First-principles data

* surface-bound N2 on silicon-terminated tetragonal MoSi2(112): optB88-vdW//rev-vdW-DF2 (remark: the same calculation in rev-vdW-DF2 missed its lab check on binding energies) free energy of adsorption with harmonic vibrational contributions at 200 °C and 10 Pa 0.71 eV, free energy of adsorption with harmonic vibrational contributions at 300 °C and 10 Pa 0.88 eV, free energy of adsorption with harmonic vibrational contributions at 400 °C and 10 Pa 1.05 eV
* cyclo[CH2CH2CH2CH2CH2] adsorbed on Mo(110): optB88-vdW//rev-vdW-DF2 (remark: the same calculation in rev-vdW-DF2 missed its lab check on binding energies) free energy of adsorption with harmonic vibrational contributions at 200 °C and 10 Pa 0.50 eV, free energy of adsorption with harmonic vibrational contributions at 300 °C and 10 Pa 0.74 eV, free energy of adsorption with harmonic vibrational contributions at 400 °C and 10 Pa 0.97 eV
* Ru(C6H6)(chd) adsorbed on Al-terminated RuAl(100), chd: 1,3-cyclohexadiene: optB88-vdW//rev-vdW-DF2 (remark: the same calculation in rev-vdW-DF2 missed its lab check on binding energies) free energy of adsorption with harmonic vibrational contributions at 200 °C and 10 Pa 0.58 eV, free energy of adsorption with harmonic vibrational contributions at 300 °C and 10 Pa 0.85 eV, free energy of adsorption with harmonic vibrational contributions at 400 °C and 10 Pa 1.11 eV
* Al(CH3CH(CH2)CH3)2(CH3) adsorbed on Al-terminated Al3Ta(110): r2SCAN+rVV10//rev-vdW-DF2 (remark: the same calculation in rev-vdW-DF2 missed its lab check on binding energies; a bond is so stretched that an adsorbate may be little more than its pieces) free energy of adsorption with harmonic vibrational contributions at 200 °C and 10 Pa -0.11 eV, free energy of adsorption with harmonic vibrational contributions at 300 °C and 10 Pa 0.21 eV, free energy of adsorption with harmonic vibrational contributions at 400 °C and 10 Pa 0.52 eV
* W(110) with adsorbed Al(CH3)F2: r2SCAN+rVV10//rev-vdW-DF2 (remark: the same calculation in rev-vdW-DF2 missed its lab check on binding energies; some starts fell apart, so it may be short-lived) free energy of adsorption with harmonic vibrational contributions at 200 °C and 10 Pa -0.92 eV, free energy of adsorption with harmonic vibrational contributions at 300 °C and 10 Pa -0.66 eV, free energy of adsorption with harmonic vibrational contributions at 400 °C and 10 Pa -0.40 eV
* CH3F adspecies on the Si termination of NbSi2(10-12): r2SCAN+rVV10//rev-vdW-DF2 (remark: the same calculation in rev-vdW-DF2 missed its lab check on binding energies) free energy of adsorption with harmonic vibrational contributions at 200 °C and 10 Pa 0.75 eV, free energy of adsorption with harmonic vibrational contributions at 300 °C and 10 Pa 0.96 eV, free energy of adsorption with harmonic vibrational contributions at 400 °C and 10 Pa 1.16 eV
* Ir(111) with adsorbed CH3I: r2SCAN+rVV10//rev-vdW-DF2 (remark: the same calculation in rev-vdW-DF2 missed its lab check on binding energies) free energy of adsorption with harmonic vibrational contributions at 200 °C and 10 Pa -0.11 eV, free energy of adsorption with harmonic vibrational contributions at 300 °C and 10 Pa 0.11 eV, free energy of adsorption with harmonic vibrational contributions at 400 °C and 10 Pa 0.34 eV
* PH3 on Al/Ni-terminated NiAl(110): r2SCAN+rVV10//rev-vdW-DF2 (remark: the same calculation in rev-vdW-DF2 missed its lab check on binding energies) free energy of adsorption with harmonic vibrational contributions at 200 °C and 10 Pa 0.03 eV, free energy of adsorption with harmonic vibrational contributions at 300 °C and 10 Pa 0.26 eV, free energy of adsorption with harmonic vibrational contributions at 400 °C and 10 Pa 0.48 eV
* SiBr2Cl2 adspecies on the Si termination of Mo5Si3(110): optB88-vdW//rev-vdW-DF2 (remark: the same calculation in rev-vdW-DF2 missed its lab check on binding energies) free energy of adsorption with harmonic vibrational contributions at 200 °C and 10 Pa 0.71 eV, free energy of adsorption with harmonic vibrational contributions at 300 °C and 10 Pa 0.97 eV, free energy of adsorption with harmonic vibrational contributions at 400 °C and 10 Pa 1.22 eV
* AlI on Al/Sc-terminated Al3Sc(111): optB88-vdW//rev-vdW-DF2 (remark: the same calculation in rev-vdW-DF2 missed its lab check on binding energies) free energy of adsorption with harmonic vibrational contributions at 200 °C and 10 Pa -0.84 eV, free energy of adsorption with harmonic vibrational contributions at 300 °C and 10 Pa -0.59 eV, free energy of adsorption with harmonic vibrational contributions at 400 °C and 10 Pa -0.35 eV
* Ru(chd)(CO)3 adsorbed on Ru(10-11), chd: 1,3-cyclohexadiene: RPBE//rev-vdW-DF2 (remark: the same calculation in rev-vdW-DF2 missed its lab check on binding energies; some starts fell apart, so it may be short-lived) free energy of adsorption with harmonic vibrational contributions at 200 °C and 10 Pa -0.13 eV, free energy of adsorption with harmonic vibrational contributions at 300 °C and 10 Pa 0.19 eV, free energy of adsorption with harmonic vibrational contributions at 400 °C and 10 Pa 0.51 eV
* HBr adsorbed on Si-terminated TiSi(210) (axes b < c < a): optB88-vdW//rev-vdW-DF2 (remark: the same calculation in rev-vdW-DF2 missed its lab check on binding energies) free energy of adsorption with harmonic vibrational contributions at 200 °C and 10 Pa 0.50 eV, free energy of adsorption with harmonic vibrational contributions at 300 °C and 10 Pa 0.71 eV, free energy of adsorption with harmonic vibrational contributions at 400 °C and 10 Pa 0.91 eV
* SiHF3 adsorbed on Rh(111): optB88-vdW//rev-vdW-DF2 (remark: the same calculation in rev-vdW-DF2 missed its lab check on binding energies; some starts fell apart, so it may be short-lived) free energy of adsorption with harmonic vibrational contributions at 200 °C and 10 Pa 0.79 eV, free energy of adsorption with harmonic vibrational contributions at 300 °C and 10 Pa 1.00 eV, free energy of adsorption with harmonic vibrational contributions at 400 °C and 10 Pa 1.21 eV
* C6H6 adspecies on the Si termination of C54 TiSi2(111): rev-vdW-DF2 (remark: this method missed its lab check on binding energies) free energy of adsorption with harmonic vibrational contributions at 200 °C and 10 Pa 0.63 eV, free energy of adsorption with harmonic vibrational contributions at 300 °C and 10 Pa 0.84 eV, free energy of adsorption with harmonic vibrational contributions at 400 °C and 10 Pa 1.05 eV
* SiF3I adsorbed on Si-terminated MnP-type RhSi(011) (axes b < a < c): optB88-vdW//rev-vdW-DF2 (remark: the same calculation in rev-vdW-DF2 missed its lab check on binding energies) free energy of adsorption with harmonic vibrational contributions at 200 °C and 10 Pa 0.69 eV, free energy of adsorption with harmonic vibrational contributions at 300 °C and 10 Pa 0.93 eV, free energy of adsorption with harmonic vibrational contributions at 400 °C and 10 Pa 1.17 eV
* TaI4 adsorbed on N-terminated ε-TaN(10-11): rev-vdW-DF2 (remark: this method missed its lab check on binding energies; some starts fell apart, so it may be short-lived) free energy of adsorption with harmonic vibrational contributions at 200 °C and 10 Pa -4.00 eV, free energy of adsorption with harmonic vibrational contributions at 300 °C and 10 Pa -3.71 eV, free energy of adsorption with harmonic vibrational contributions at 400 °C and 10 Pa -3.42 eV